Calculations on AlGaInN₃ (space group P6₃mc) with PBEsol yield an atomic volume of 12 Å³ per atom.